First-principles data

r²SCAN+rVV10 with HSE06 band edges gives the point defect V_P in BaCaMgAsP in #36 (remark: further charges may be stable) a ZPL energy for electron capture by the +2 charge state of 1.09 eV, an E_rel (e⁻ capture at q = +2) of 0.33 eV, a ⟨ħω⟩ (e⁻ capture, initial q = +2) of 25 meV, a Huang–Rhys factor S (lower bound, electron capture, q = +2) of 13.2, a classical electron capture barrier ΔE_b (initial charge +2) of 0.44 eV and an emission peak energy for radiative electron capture in charge state +2 of 0.76 eV.
DFT-r2SCAN predicts that the Sc5Rh4Si10 (221) surface in #127 (terminated by half a layer of Si, with Sc beneath and, on the other side, terminated by half a layer of Si, with ScSi4 beneath) has an average surface energy of 1.54 J/m^2 and a mean tensile surface stress τ (in-plane average) of 1.1 N/m.
DFT-HSE06 gives the point defect N_O in monoclinic ZrO2 in #14 an E(4+/5+) - E_VBM of 0.85 eV, an E_CBM - E(4+/5+) of 4.36 eV, an E(2+/4+) - E_VBM of 1.48 eV, an E_CBM - E(2+/4+) of 3.73 eV, an E(-/2+) - E_VBM of 1.81 eV and an E_CBM - E(-/2+) of 3.40 eV.
r²SCAN+rVV10 predicts that the SrSn2Se3 (101) surface in #71 (SnSe-terminated, with SrSe beneath) has a surface relaxation Δz of the outer Se atoms (relative to the slab center, outward positive) of -0.13 Å and a surface relaxation Δz of the outer Sn atoms (relative to the slab center, outward positive) of -0.26 Å.
DFT-HSE06 gives the (S_O–N_i) defect complex in baddeleyite-type HfO2 (remark: S_O–N_i(+1) can rearrange into a lower defect; S_O–N_i can rearrange into a lower defect; a level of S_O–N_i may be missing) a metastable E(+/2+) - E_VBM of 1.67 eV and a metastable E_CBM - E(+/2+) of 4.02 eV.
DFT-HSE06 predicts that the point defect Nd_Ba in Ba4Sb6O19 in #197 (remark: 4f levels left out) has an E(0/+) - E_VBM of 2.73 eV and an E_CBM - E(0/+) of 0.05 eV.
DFT-r2SCAN gives a dilute solid solution of zinc in rock-salt HfN in #225 (remark: it replaces Hf) a ΔH_sol at saturation of 2.08 eV and a ΔV of -1.8 Å³ per solute atom.
DFT-HSE06 gives Cl on O's site in GeSiO4 in P3121 (site 6c at 0.13 0.72 0.79) an E(0/+) - E_VBM of 4.75 eV, an E_CBM - E(0/+) of 1.76 eV, an E(-/0) - E_VBM of 4.91 eV and an E_CBM - E(-/0) of 1.59 eV.